Computed values

ordered AlSe0.75S0.25 [P3m1, No. 156]; PBE+D3(BJ); frequency of the lowest Γ-point optical mode (negative values denote imaginary frequencies): 22.18 cm-1; average high-frequency dielectric constant: 6.537
RbSSeTi [Pmm2, No. 25]; PET-OMat-S (machine-learned potential); frequency of the lowest Γ-point optical mode (negative values denote imaginary frequencies): 48.09 cm-1